Computed values

| Formula | Symmetry | System | Method | Remark | Result |
|---|---|---|---|---|---|
| 4H-SiC crystal grown in hydrogen (10^0 bar, 1500 °C, anion share 1) with B incorporated at 10^18.5 cm⁻³ | - | - | r2SCAN | hydrogen from H2 or its compound with the anion, whichever gives it the lower chemical potential; in holes, at the solubility limit | log10 of the doping limit in cm⁻³ 18.01 |
| H$_{3}$CO-Si-NH-Si-OCH$_{3}$ dimer configuration (strain ε = −1%) | - | - | PBE | - | sum of the strain and steric energies 0.43 eV per dimer; IE 3.42 eV |
| AlGaN:Si (Al content 79%, Si concentration 10^19 cm⁻³, T$_{growth}$ = 810 °C, Δμ(N) = −1.1 eV) | - | - | r2SCAN (Freysoldt) | the most electrons that any dose of the donor gives | log10 of the doping limit in cm⁻³ 16.72 |
| CrB-type VB | - | (111)-oriented surface | r2SCAN+rVV10 | - | γ$_{surf}$ 3.83 J/m² |
| NaBaPt | P63/mmc | (10-11) surface | PBE | perhaps lowered by a distortion | γ$_{surf}$ 0.27 J/m² |
| Ag2BeCl4 | R-3 | - | r2SCAN | - | volume per atom 26.0 Å³/atom |
| Cs$_{3}$Rh$_{2}$I$_{9}$ | P$\bar{3}$m1, no. 164 | - | r2SCAN+rVV10 | - | enthalpy of formation -0.91 eV atom⁻¹ |
| CsSrAl$_{5}$Ge | P4/nmm, no. 129 | - | r2SCAN+rVV10 | - | volume per atom 24.6 Å³/atom |